Formula & Space group & System & Method & Smallest principal electron effective mass (HSE06) [m0] & Effective mass m* of electrons along the axis of largest mass from the HSE06 hybrid functional [m0] & Assured m*$_{DOS}$,e (HSE06) [m0] & HSE06 Fermi surface complexity factor for electrons & Assured electron complexity factor (HSE06) & min[E$_{CB2}$(k) − E$_{CB1}$(k)] for k near the CBM (HSE06) [eV] \\
\hline
Ba$_3$La$_4$O$_9$ & R3 & carriers: electrons & HSE06 & 0.53 & 0.63 & 0.57 & 0.9 & 0.9 & 1.06 \\